First-principles data

When a neutral tin vacancy defect in hexagonal Ti3Sn (24-atom supercell, Sn-rich conditions) is calculated with PET-MAD-S 1.6 (machine-learned potential), the defect formation enthalpy ΔHf is 3.77 eV. We ran DFT-PBE on the neutral yttrium self-interstitial in YTaO4 (P21) (pure-element reservoirs, 24-atom supercell) and found that its defect formation enthalpy ΔHf is 3.92 eV.